Computed values

Calculations on melt-quenched amorphous 77.6SiO2-9.3Al2O3-13.1GeO2 (mol%) with r2SCAN+rVV10 (remark: a learned potential made the glass) yield a mass density (ρ) of 2.426 g/cm³, a Young's modulus (Y) of 62.7 GPa, a mean cation coordination number of 4.00, an avg. bond length of 1.654 Å and a formation energy E_f of -2.83 eV/atom. Calculations on amorphous As24Sb12Si10Te42.7Se11.3 with HSE06 (remark: a learned potential made the glass) yield a calculated band gap excluding tail states of 1.63 eV. With r2SCAN+rVV10, we obtain for melt-quenched amorphous Si31As24Se45 (remark: a learned potential made the glass) a mass density (ρ) of 3.581 g/cm³, a Young's modulus (Y) of 20.9 GPa, a mean coordination of 2.86, an avg. bond length of 2.351 Å and a formation energy E_f of -0.211 eV/atom. Calculations on melt-quenched amorphous 68.4SiO2-20.4Na2O-11.2Al2O3 (mol%) with r²SCAN (remark: a learned potential made the glass) yield a total dielectric constant (electronic + ionic) of 5.82. With r2SCAN with HSE06's shift, we obtain for amorphous Si82Al10La8 oxide (remark: a learned potential made the glass) a refractive index at a wavelength of 633 nm of 1.536. With r2SCAN+rVV10, we obtain for melt-quenched amorphous La0.73Hf0.27O1.492N0.095 (remark: a learned potential made the glass) a mass density (ρ) of 7.015 g/cm³, a Young's modulus (Y) of 94.6 GPa, a mean cation coordination number of 6.40, an avg. bond length of 2.378 Å and a formation energy E_f of -3.58 eV/atom. Calculations on amorphous Hf65Al20Si15 oxynitride with 50% N with r2SCAN with HSE06's shift (remark: a learned potential made the glass) yield a calculated optical band gap (Tauc) of 3.65 eV and a refractive index at a wavelength of 633 nm of 2.281. Calculations on melt-quenched amorphous Zr0.67Hf0.24La0.09O1.35N0.403 with r2SCAN+rVV10 (remark: a learned potential made the glass) yield a mass density (ρ) of 6.556 g/cm³, a Young's modulus (Y) of 134 GPa, a mean cation coordination number of 6.16, an avg. bond length of 2.174 Å and a formation energy E_f of -3.18 eV/atom. With r²SCAN, we obtain for melt-quenched amorphous 48.9SnO2·40ZnO·11.1In2O3 (remark: a learned potential made the glass) a total dielectric constant (electronic + ionic) of 13.3. With r2SCAN with HSE06's shift, we obtain for melt-quenched amorphous 48.1Al2O3-35.6ZrO2-16.3SiO2 (mol%) (remark: a learned potential made the glass) a calculated optical band gap (Tauc) of 5.51 eV and a refractive index at a wavelength of 633 nm of 1.795. Calculations on melt-quenched amorphous Si0.56Zr0.24Al0.2O1.629N0.181 with r2SCAN+rVV10 (remark: a learned potential made the glass) yield a mass density (ρ) of 3.216 g/cm³, a Young's modulus (Y) of 98.7 GPa, a mean cation coordination number of 4.54, an avg. bond length of 1.826 Å and a formation energy E_f of -2.93 eV/atom. With r2SCAN with HSE06's shift, we obtain for melt-quenched amorphous Sb33Ge31S36 (remark: a learned potential made the glass; this method failed a lab check: Tauc gap, between like materials) a calculated optical band gap (Tauc) of 0.573 eV. With r²SCAN, we obtain for melt-quenched amorphous 59Al2O3-32Ta2O5-9La2O3 (mol%) (remark: a learned potential made the glass) a total dielectric constant (electronic + ionic) of 13.1. Calculations on melt-quenched amorphous 80ZrO2·20HfO2 with r2SCAN+rVV10 (remark: a learned potential made the glass) yield a mass density (ρ) of 6.236 g/cm³, a Young's modulus (Y) of 139 GPa, a mean cation coordination number of 6.43, an avg. bond length of 2.127 Å and a formation energy E_f of -3.67 eV/atom. With r2SCAN+rVV10, we obtain for melt-quenched amorphous 52ZrO2-33BaO-15HfO2 (mol%) (remark: a learned potential made the glass) a mass density (ρ) of 5.852 g/cm³, a Young's modulus (Y) of 87.5 GPa, a mean cation coordination number of 6.46, an avg. bond length of 2.366 Å and a formation energy E_f of -3.55 eV/atom. With r²SCAN, we obtain for a-Fe73B20Ta7 (remark: a learned potential made the glass) a mass density (ρ) of 8.412 g/cm³, a mean coordination of 12.2, an avg. bond length of 2.499 Å and a formation energy E_f of 0.0223 eV/atom.